Calculated properties

zincblende SiGe, F_i, an ordered alloy, charge 0, spin 1/2, about Cs symmetry, nucleus: Ge with 4 Si at 2.38 to 2.41 Å, 3.27 Å from the atom with the most spin, mean of 2 alike | HSE06 (remark: this charge is never the stable one; the isotropic part lacks core polarization) | ⁷³Ge isotropic HF parameter a -16.1 MHz | b(⁷³Ge) (hyperfine tensor with A∥ = a + 2b) 0.29 MHz
quartz-type germanium(IV) oxide, nearest-neighbor V_O–V_O pair, charge +1, spin 1/2, about C1 symmetry, nucleus: Ge with 2 O at 1.78 Å and 1 Ge at 2.56 Å, with the most spin | r2SCAN on HSE06 geometries (remark: this charge is never the stable one; the isotropic part lacks core polarization) | ⁷³Ge isotropic HF parameter a -377 MHz | b(⁷³Ge) (hyperfine tensor with A∥ = a + 2b) -21.1 MHz
diamond-cubic Ge (Fd-3m), vacancy of Ge, at the measured lattice, charge -1, spin 1/2, about Cs symmetry, nucleus: Ge with 4 Ge at 2.46 to 2.53 Å, 5.75 Å from the atom with the most spin | HSE06 (remark: probably depends on the cell's size; sensitive to the k-mesh; the isotropic part lacks core polarization) | ⁷³Ge isotropic HF parameter a -17.0 MHz | b(⁷³Ge) (hyperfine tensor with A∥ = a + 2b) -1.99 MHz